When a rutile cell of 8 TiO₂ formula units in which 1 Mg and 2 Sb occupy Ti sites (lowest arrangement found, stress-free, space group Imm2, the ideal rutile cell's axes a ≤ b, single domain at 0 K and fixed strain) is calculated with r²SCAN+rVV10 with PBEsol's Born charges and ε∞ (remark: this method missed its lab check; functionals disagree over twofold along one direction; the cell is polar, so this may be a frozen ferroelectric's response; undoped rutile TiO2 comes out much too soft), the mean static permittivity is 90.8, the static permittivity along a is 120, the static permittivity along b is 120 and the static permittivity along c is 31.8. We ran r²SCAN on a Zn atom (bonded to 4 O; to 5 O without the defect; 2.46 Å from the defect) at an O vacancy holding two H (charge +2; as one H on metal and a hydroxyl; the missing O was bonded to 1 In, 1 Ga and 1 Zn; nearest metals Ga at 1.8 Å, In at 2.4 Å, Zn at 2.5 Å, Zn at 3.0 Å and Ga at 3.6 Å) in amorphous InGaZnO4 (remark: not checked against measurements; a learned potential made the glass; without the cell's charged background, about 0.2 eV higher per unit of positive charge; with the core hole its sign may differ) and found that its initial-state Zn 1s binding-energy shift (relative to its element's mean in the defect-free film) is 0.50 eV and its initial-state Zn 1s binding-energy shift (relative to the same atom without the defect) is 0.23 eV.